Calculated properties

PBEsol predicts that GaBPSb [Cm] has a density of states within about 0.4 eV of the Fermi level of 0.088 states/eV per atom.